Calculated properties

[r2SCAN+SOC] LaYAgZn (space group F-43m) (remark: doubtful: it includes the strain energy of another functional's geometry): E_form = -0.31 eV per atom
[PBEsol] monoclinic Na5InS4 (space group No. 11): E_form = -1.03 eV per atom